the intermediate that forms as the NH2O⁻ ion splits the Si–O bond of an aqueous Si(OH)3-OSiH3 cluster used to model SiO2 (3 further explicit waters, etchant at 1 mol/L, associative path; at this point: adduct) was studied in B3LYP-D4/C-PCM, where its Si(central)–O(leaving) bond length equals 1.742 Å. Within B3LYP-D4/C-PCM, the first intermediate in the aqueous cleavage of the Si-O bond of SiF3-OSi(OH)3 (a cluster model of SiO2) by H2PO4⁻ (3 further explicit waters, etchant at 1 mol/L, associative path; at this point: adduct) is found to have a Si(central)–O(leaving) bond length of 1.641 Å. the first intermediate in the aqueous cleavage of the Si-O bond of Si(OH)F2-OSiH3 (a cluster model of SiO2) by water (helped by acetic acid) (3 further explicit waters, etchant at 1 mol/L, associative path; at this point: adduct) was studied in B3LYP-D4/C-PCM, where its Si(central)–O(leaving) bond length equals 1.643 Å. the second transition state in the aqueous cleavage of the Si-O bond of Si(OH)2-O in the ring Si(OH)2O(SiH2O)3 (a cluster model of SiO2) by water (3 further explicit waters, in pure water, associative path; at this point: 2 H transfers) was studied in B3LYP-D4/C-PCM, where its Si(central)–O(leaving) bond length equals 1.686 Å and its absolute value of the imaginary frequency equals 586 cm^-1.